DFT results

orthorhombic LiNNi (Pmc2₁); HSE06; calculated VBM–CBM gap 2.20 eV